r²SCAN on HSE06 geometries predicts that Tc on Al's site in wurtzite AlN [P63mc] (charge -2, spin 2, about Cs symmetry, nucleus: Al with 4 N at 1.82 to 1.91 Å, 3.33 Å from the atom with the most spin, mean of 2 alike) (remark: the isotropic part lacks core polarization) has an a_iso(²⁷Al) of 3.94 MHz and an axial part b of the aluminum-27 hyperfine interaction (A∥ = A_iso + 2b) of 0.42 MHz.
HSE06 on r²SCAN geometries gives an O atom (bonded to 1 Ga and 2 Zn; 2.84 Å from the defect) at an O vacancy holding one H (charge +1; as H on metal; the missing O was bonded to 1 In, 1 Ga and 1 Zn; nearest metals Zn at 1.9 Å, In at 2.2 Å, In at 3.0 Å, Zn at 3.1 Å and Zn at 3.1 Å) in amorphous indium gallium zinc oxide with an atomic ratio of In:Ga:Zn = 2:1:3 (remark: such values missed their lab check; a learned potential made the glass; includes a lasting rearrangement of the glass) a C_Q(¹⁷O) of -3.76 MHz.
r²SCAN ΔSCF on r²SCAN+rVV10 geometries gives a W atom (in F5W; bonded to 5 F, and to Si of the surface) of the adsorbed product of the step Si-H* + WF6 → Si-WF5* + HF on H-terminated Si0.5Ge0.5(100)-(2×1) (one H per dimer atom) (adsorbate coverage of 0.82 per nm²) (remark: its lab check passed, but had no case like this; one random arrangement of the alloy; its calibration, in a metal, may not carry over; the product may have lower forms; less sure, as electrons probably drifted into a level that the hole pulls down; less sure for a transition metal in a compound) a binding energy E_b of the tungsten 4f7/2 level with respect to the vacuum level of the surface without adsorbates (calibrated to one measured line) of 40.02 eV.
rev-vdW-DF2 predicts that an ordered monolayer of the alcohol C12H26O (R-OH → RO* + H*, R = dodecyl, H* on a surface anion) on uncoated RuO2(110) substrate (remark: not checked against measurements; r2SCAN+rVV10's magnetism here may be an artefact; a small difference, which magnifies errors; at one density or more, protons moved, so the layer isn't quite the equation's product; at one density or more, without spin, though the layer may be magnetic) has a reaction energy per additional molecule as coverage goes from 3.40 to 5.10 nm⁻² (negative if favourable) of -1.9 eV.